Simulation summary

Task: estimate the PBEsol on r²SCAN+rVV10 geometries result for Ti-for-Hf substitution at the (010)-plane 180° ferroelectric domain wall in o-phase (Pca2_1) Hf$_{0.5}$Zr$_{0.5}$O$_2$ (cation-ordered (planes alternating along c), tetragonal pattern and polar-layer alignment preserved, q = 0 defect at (0, 0, 0) referred to the nonpolar parent cell, 53 Å² of boundary per defect) (remark: not checked against measurements).
Answer: binding energy between defect and domain wall, E$_b$ > 0 for attraction 0.190 eV and magnitude of the energy change of the defect from one domain to the other 0.000 eV